crystal & case & theory & remark & result \\
\hline
N substituting for one Si atom at a depth of 0.7 Å in Si/Ti-terminated TiSi(210) & axes b < c < a, N relaxes off the site & r2SCAN+rVV10 on rescaled rev-vdW-DF2 geometries & the same calculation in rev-vdW-DF2 missed its lab check on pure metals & substitutional impurity formation energy (μ_N set by gaseous NH$_3$ minus 3/2 H$_2$, μ_Si by bulk solid Si) 1.37 eV; seg. energy (ref. like site at depth 5.0 Å, negative favors this site) -0.17 eV \\
single W-for-Sc substitution in the terminating Sc plane of ScSi(010) & axes c < a < b & rev-vdW-DF2 & this method missed its lab check on pure metals & reaction energy ΔE for host + W(s) → W-substituted host + Sc(s) 2.54 eV \\
Mo_Ni substitutional defect 3.8 Å beneath the Ni-terminated (100) surface of δ-Ni$_2$Si & b < a < c setting & BEEF-vdW on rescaled rev-vdW-DF2 geometries & the same calculation in rev-vdW-DF2 missed its lab check on pure metals; the clean slab may be magnetic & substitution energy of Mo for Ni relative to solid Mo and ferromagnetic bulk Ni 1.29 eV \\
aluminum replacing one host atom in the outermost plane of the molybdenum (111) surface & - & rev-vdW-DF2 & this method missed its lab check on pure metals & reaction energy ΔE for host + Al(s) → Al-substituted host + Mo(s) -1.35 eV; seg. energy (ref. like site at depth 5.2 Å, negative favors this site) -1.27 eV \\
W on Pd's site in amorphous Pd78Cu6Si16 & mean over sites & PBEsol on r2SCAN geometries & not checked against measurements; a learned potential made the glass & energy of substitution with W and Pd chemical potentials taken from the bulk elements 1.15 eV \\
Rh on W's site in amorphous W36Si14N50 & mean over sites & PBEsol on r2SCAN geometries & not checked against measurements; a learned potential made the glass; the glass settled further at some sites & energy of substitution with Rh and W chemical potentials taken from the bulk elements -0.02 eV \\
one Ge atom replacing one Si atom 1.5 Å under the Si-terminated (111) face of CoSi$_2$ & - & BEEF-vdW on rescaled rev-vdW-DF2 geometries & the same calculation in rev-vdW-DF2 missed its lab check on pure metals; the thin clean slab is slightly more stable with its upper planes slid & reaction energy ΔE for host + Ge(s) → Ge-substituted host + Si(s) 0.77 eV; seg. energy (ref. like site at depth 6.1 Å, negative favors this site) 0.02 eV \\
F substituting for one Rh atom at a depth of 1.8 Å in Rh(100) & - & BEEF-vdW on rescaled rev-vdW-DF2 geometries & the same calculation in rev-vdW-DF2 missed its lab check on pure metals; metastable, as the impurity lies over 1 eV lower away from the site & incorporation energy of F in place of Rh (F supplied by gaseous HF minus ½ H$_2$, displaced atom going to crystalline Rh) 3.56 eV; seg. energy (ref. like site at depth 3.7 Å, negative favors this site) 0.07 eV \\
NiAl(110) slab with one I atom substituted at the Ni site 2.1 Å below its Al/Ni-terminated surface & - & r2SCAN+rVV10 on rescaled rev-vdW-DF2 geometries & the same calculation in rev-vdW-DF2 missed its lab check on pure metals; metastable, as a structure with a displaced host atom lies over 1 eV lower & formation energy of substitutional I on the Ni site, with μ_I from gas-phase HI − ½ H$_2$ and μ_Ni from ferromagnetic bulk Ni 5.51 eV; seg. energy (ref. like site at depth 4.2 Å, negative favors this site) -1.25 eV \\
one P atom filling a single Zr vacancy 1.1 Å beneath the Si-terminated (021) facet of ZrSi$_2$ & axes c < a < b, P relaxes off the site & r2SCAN+rVV10 on rescaled rev-vdW-DF2 geometries & the same calculation in rev-vdW-DF2 missed its lab check on pure metals; a whole plane shifted sideways, so it may depend on the slab's size; metastable, as a structure with a displaced host atom lies lower & substitutional impurity formation energy (μ_P set by gaseous PH$_3$ minus 3/2 H$_2$, μ_Zr by bulk solid Zr) 3.38 eV \\
Mo in place of one Ru atom 1.3 Å below the Al-terminated RuAl(100) surface & - & BEEF-vdW on rescaled rev-vdW-DF2 geometries & the same calculation in rev-vdW-DF2 missed its lab check on pure metals & reaction energy ΔE for host + Mo(s) → Mo-substituted host + Ru(s) 1.79 eV; seg. energy (ref. like site at depth 4.3 Å, negative favors this site) 0.68 eV \\
single Sb_Si defect 4.4 Å beneath the Si-terminated t-MoSi$_2$(112) surface & - & rev-vdW-DF2 & this method missed its lab check on pure metals & substitutional impurity formation energy (μ_Sb set by gaseous SbH$_3$ minus 3/2 H$_2$, μ_Si by bulk solid Si) 0.28 eV \\
substitutional Al at a lattice site 2.3 Å below the stepped Ru(10-15) surface & - & rev-vdW-DF2 & this method missed its lab check on pure metals & reaction energy ΔE for host + Al(s) → Al-substituted host + Ru(s) -1.02 eV; seg. energy (ref. like site at depth 3.9 Å, negative favors this site) -0.31 eV \\
Al/Sc-terminated Al$_3$Sc(111) with one outermost Al atom replaced by Hf & - & RPBE on rescaled rev-vdW-DF2 geometries & the same calculation in rev-vdW-DF2 missed its lab check on pure metals & reaction energy ΔE for host + Hf(s) → Hf-substituted host + Al(s) 1.05 eV; seg. energy (ref. like site at depth 4.9 Å, negative favors this site) -0.07 eV \\
single Ni-for-Si substitution in the terminating Si plane of IrSi(011) & b < a < c setting & RPBE on rescaled rev-vdW-DF2 geometries & the same calculation in rev-vdW-DF2 missed its lab check on pure metals & E$_f$(Ni_Si) referenced to solid Si and FM bulk Ni 2.03 eV; seg. energy (ref. like site at depth 4.5 Å, negative favors this site) -0.65 eV \\
Ta-substituted θ-CuAl$_2$(001) (Al-terminated, one Al → Ta, site depth 4.7 Å) & - & rev-vdW-DF2 & this method missed its lab check on pure metals & reaction energy ΔE for host + Ta(s) → Ta-substituted host + Al(s) 0.48 eV \\
manganese replacing one host atom in the outermost plane of the aluminum (111) surface & - & rev-vdW-DF2 & this method missed its lab check on pure metals & energy change on replacing one Al with Mn (free-atom Mn and solid Al references) -3.88 eV; seg. energy (ref. like site at depth 4.7 Å, negative favors this site) 0.39 eV \\
W in place of one Ir atom 1.8 Å below the Ir(100) surface & - & rev-vdW-DF2 & this method missed its lab check on pure metals; the real surface reconstructs, unlike this one & reaction energy ΔE for host + W(s) → W-substituted host + Ir(s) -1.44 eV; seg. energy (ref. like site at depth 3.8 Å, negative favors this site) -0.49 eV \\
Hf atom occupying an W site in amorphous W$_2$N & mean of the per-site values & RPBE on r2SCAN geometries & not checked against measurements; a learned potential made the glass & energy of substitution with Hf and W chemical potentials taken from the bulk elements -0.64 eV \\
In substituting for one Cu atom at a depth of 2.5 Å in Cu(110) & - & r2SCAN+rVV10 on rescaled rev-vdW-DF2 geometries & the same calculation in rev-vdW-DF2 missed its lab check on pure metals & substitutional impurity formation energy (μ_In set by gaseous InH$_3$ minus 3/2 H$_2$, μ_Cu by bulk solid Cu) -1.66 eV; seg. energy (ref. like site at depth 3.7 Å, negative favors this site) 0.02 eV \\
As in place of one Ti atom 0.2 Å below the TiN(100) surface & off-site relaxation of As & rev-vdW-DF2 & this method missed its lab check on pure metals; run without spin, though it may be magnetic & substitutional impurity formation energy (μ_As set by gaseous AsH$_3$ minus 3/2 H$_2$, μ_Ti by bulk solid Ti) 3.54 eV; seg. energy (ref. like site at depth 4.2 Å, negative favors this site) -2.45 eV \\
nickel replacing one host atom in the outermost plane of the tantalum (110) surface & - & RPBE on rescaled rev-vdW-DF2 geometries & the same calculation in rev-vdW-DF2 missed its lab check on pure metals & E$_f$(Ni_Ta) referenced to solid Ta and FM bulk Ni -0.46 eV; seg. energy (ref. like site at depth 4.6 Å, negative favors this site) -0.44 eV \\
As in place of one Si atom in the top plane of the Si-terminated PtSi(011) surface & axes b < a < c & RPBE on rescaled rev-vdW-DF2 geometries & the same calculation in rev-vdW-DF2 missed its lab check on pure metals & substitutional impurity formation energy (μ_As set by gaseous AsH$_3$ minus 3/2 H$_2$, μ_Si by bulk solid Si) -0.65 eV; seg. energy (ref. like site at depth 5.1 Å, negative favors this site) -1.44 eV \\
one Cu atom filling a single Nb vacancy 0.7 Å beneath the Si-terminated (10-12) facet of NbSi$_2$ & - & r2SCAN+rVV10 on rescaled rev-vdW-DF2 geometries & the same calculation in rev-vdW-DF2 missed its lab check on pure metals & reaction energy ΔE for host + Cu(s) → Cu-substituted host + Nb(s) 1.72 eV; seg. energy (ref. like site at depth 4.1 Å, negative favors this site) -1.91 eV \\